Crystal & Symmetry & System & Method & Theoretical E$_g$ [eV] & lab value \\
\hline
Nb$_3$Mo & Fm-3m & - & DFT-PBEsol & 0.0 & - \\
perovskite KMgF3 & Pm-3m & - & DFT-PBEsol & 7.1 & - \\
zinc-blende cadmium sulphide & F-43m & - & WC & 1.0 & band gap 2.42 eV (sphalerite, 298 K) \\
2H-SiC & P63mc & +2.4% uniaxial strain along [0001] & DFT-r2SCAN & 2.5 & unstrained SiC (2H, P63mc): band gap 3.3 eV (indirect) \\